DFT results

rhombohedral BaTiO3 (R3m), W on Ti's site by HSE06 -> d_min(W–O), q = +2 1.88 angstrom, Δr(W) from the lattice site, q = +2 0.17 angstrom, d_min(W–O), q = +1 1.87 angstrom, Δr(W) from the lattice site, q = +1 0.16 angstrom